DFT results

r²SCAN predicts that Y4Co4Si3Ge in I4mm (remark: doubtful: the cells may be in different spin or electronic states, so their differences needn't come from the stated change) has an energy of mixing from YCoSi and YCoGe in the P4/nmm structure of 5.864 meV/atom.